First-principles data

| compound | symmetry | system | functional | remark | result |
|---|---|---|---|---|---|
| m-zirconium(IV) oxide | - | Cl atom occupying an O lattice site (Cl_O), 3-fold Zr-coordinated O site, mean distance 2.09 Å, total magnetic moment 0 μB for q = +1 and 1 μB for q = 0 | hybrid DFT (HSE06) | such values missed their lab check | lattice relaxation energy in charge state +1, starting from the relaxed structure of charge state 0 0.88 eV; Huang–Rhys factor on the q = +1 potential energy surface, starting from the q = 0 structure 18; accepting-mode phonon energy ħΩ for charge state +1, along the +1/0 configuration coordinate 41 meV; accepting-mode phonon energy ħΩ for charge state 0, along the +1/0 configuration coordinate 37 meV |
| As vacancy with added O near the Al2O3/Ga-terminated GaAs(001) interface | - | 1.7 Å into the GaAs from interface 1, its upper cation-terminated (001) face against Al2O3 | DFT (r2SCAN) | one site in one model; the defect moves or rebonds away from this site; includes a wider rearrangement of the stack; a lower state of another sort isn't counted; not checked against measurements | defect passivation energy with a reservoir of O2 molecules and a mid-gap Fermi level in GaAs (negative for an exothermic reaction) -3.19 eV; passivation reaction energy (negative if exothermic) from H2O, releasing H2 (Fermi level at mid-gap of GaAs) -0.71 eV |
| clean p(2×2)-reconstructed Si0.5Ge0.5(100) surface with asymmetric dimers | - | surface Si atom (bonded to 3 Ge, and to C of the adsorbate; 0.4 Å below the adsorbate-free surface's top heavy atom) beside reacted GaEt3 (split into C4H10Ga (on Ge) and C2H5 (on Si)), 0.82 nm⁻² coverage | PBEsol ΔSCF on r2SCAN+rVV10 geometries | its lab check passed, but had no case like this; one random arrangement of the alloy; other products may be lower | binding energy E_b of the silicon 2p3/2 level with respect to the vacuum level of the surface without adsorbates (calibrated to one measured line) 104.31 eV; Si 2p3/2 CLS relative to the substrate component 0.02 eV |
| amorphous In-Ga oxide (In:Ga = 1:5) | - | O atom (neighbours Ga at 1.93 Å (which has 5 O), Ga at 1.96 Å (4 O), In at 2.10 Å (6 O), In at 2.28 Å (6 O); 3.58 Å from the defect) at an O vacancy (charge +2; the missing O was bonded to 3 Ga; nearest metals Ga at 1.6 Å, Ga at 2.4 Å, Ga at 3.1 Å, In at 3.3 Å and Ga at 3.6 Å) | LAK with a full core hole on r2SCAN geometries | such values missed their lab check; a learned potential made the glass; includes a lasting rearrangement of the glass | chemical shift of the O K absorption edge onset vs. the same atom with the defect absent 0.03 eV; ΔE_centroid (O K-edge XAS, relative to the same atom without the defect) -0.17 eV |
| Ge_Ti defect at a depth of 1.3 Å in Si-terminated C49-TiSi2(021) | - | setting a < c < b, Ge not retained on the lattice site | rev-vdW-DF2 | the real surface would probably be partly covered by its own adatoms; a host atom moved far off its site | height of the germanium atom over the uppermost atoms of the pristine surface -0.16 Å; off-centre displacement of the germanium atom 1.78 Å; distance from the germanium atom to its nearest silicon neighbor 2.52 Å; distance from the germanium atom to its nearest titanium neighbor 2.83 Å; Bader charge on Ge -0.07 e; largest atomic displacement in the host lattice 1.47 Å |
| tetragonal (P42/nmc) HfO2 with Mg on 6.25% of the cation sites and Mo on 6.25% of the cation sites | - | stress-free, one quasi-random Hf28Mg2Mo2O64 cell | r2SCAN+rVV10 | not checked against measurements; the tetragonal cell is distorted, and is tetragonal only on average | shortest pseudocubic lattice parameter 5.055 Å; middle pseudocubic lattice parameter 5.061 Å; longest edge of the pseudocubic cell 5.162 Å |
| Si (elemental silicon) | No. 194 | cleavage on the (0001) plane, hex-diamond structure, cleavage through the 2.37 Å gap between atomic planes | r2SCAN+rVV10 on r2SCAN geometries | not checked against measurements; may depend on the slab's thickness | relaxed work of separation W_sep in the 1×1 surface cell (both surfaces combined) 3.48 J m-2 |
| rutile TiO2 | P42/mnm | Mg on Ti's site next to a vacancy of O, charge -1, spin 1/2, about C1 symmetry, nucleus: O with 3 Ti at 1.88 to 2.04 Å, 2.04 Å from the atom with the most spin, mean of 2 alike | DD-PBE0 on HSE06 geometries | - | ¹⁷O A_iso 4.72 MHz; axial component of the ¹⁷O hyperfine tensor, (A∥ − A_iso)/2 -2.18 MHz; N↑ − N↓ in the atom's Voronoi cell 0.013 electrons |